O3RuV (P-1, triclinic), (010) face, 12.7 Å film by DFT (PBEsol) => total magnetic moment per atom 0.09 μB per atom
CrTe4Ti2 (C2/m, monoclinic) by DFT (PBEsol) => total magnetic moment per atom 0.41 μB per atom
V2MnSn2Si4 (C2) by DFT (PBEsol) => total magnetic moment per atom 0.11 μB per atom
V5Mn6Ge (Cmmm), (010) surface, 12.0 Å film by r²SCAN+rVV10 (remark: doubtful) => total magnetic moment per atom 0.53 μB per atom
L21 InNi2U, (110) face, 9.0 Å film by DFT-LDA => total magnetic moment per atom 0.35 μB per atom
ClFeO4W (P4/nmm, tetragonal), two-dimensional crystal, 1 layer by TASK (remark: not the ground state) => total magnetic moment per atom 0.71 μB per atom
CoRuScZr (P4mm, tetragonal), (110) face, 4.5 Å film by r2SCAN meta-GGA => total magnetic moment per atom 0.05 μB per atom
Cs2MoOF5 (I4mm) by HSE06 hybrid DFT => total magnetic moment per atom 0.11 μB per atom
Ge2Rh2U (P4/nmm, tetragonal), (100) face, 6.2 Å film by DFT (PBEsol) (remark: not the ground state) => total magnetic moment per atom 0.52 μB per atom
Co3Ni2Rh (P3m1, trigonal), (11-20) face, 3.8 Å film by DFT (PBEsol) => total magnetic moment per atom 1.32 μB per atom
CrS6Ta2 (C2/m, monoclinic), two-dimensional crystal, 1 layer by HSE06+D3(BJ) => total magnetic moment per atom 0.27 μB per atom
MnPPd (P4/nmm, tetragonal), (100) face, 5.4 Å film by r2SCAN meta-GGA => total magnetic moment per atom 1.21 μB per atom
O2V(R), (100) face, 9.1 Å film by DFT (PBEsol) => total magnetic moment per atom 0.33 μB per atom
Co2IrTi3 (P4/mmm, tetragonal) by r2SCAN meta-GGA => total magnetic moment per atom 0.43 μB per atom
Fe7Ni3, (100)-oriented slab, about 13 Å thick ({110} on the underlying cubic axes), with Co for the outermost Fe by DFT (PBEsol) => total magnetic moment per atom 1.84 μB per atom
CoFe3MnNi (P4mm, tetragonal), (110) face, 6.9 Å film by r2SCAN meta-GGA => total magnetic moment per atom 2.46 μB per atom